Calculated properties

At the r2SCAN+rVV10 level, Mo_1 on clean GaN(10$\bar{1}$0) (remark: the adatom is metastable, as it's lower once it enters or rearranges the surface) shows an adatom–N bond length (shortest) at the most stable site of 2.05 angstrom, a height h at the preferred adsorption site, above the top atom of the clean surface of 1.39 angstrom, a Bader charge in the ground-state adsorption site of 0.85 e and an adatom local spin magnetic moment, magnitude, by Hirshfeld analysis at the energetically most favorable site of 2.38 μ_B. According to rev-vdW-DF2, Cu/c-TaN(100) (single adatom, clean distorted surface) (remark: the saddle is unconfirmed; a soft, vacancy-free slab, unlike the real crystal) has a d$_{TS}$(ad–N), shortest, lowest-barrier hop of 2.06 angstrom, an elevation above the unadsorbed surface's outermost atom at the activated state of the easiest hop of 1.51 angstrom, a Bader charge at the saddle point for the most favorable hop of -0.19 e and an absolute Hirshfeld spin moment of the adatom at the saddle point of the easiest hop of 0.00 μ_B.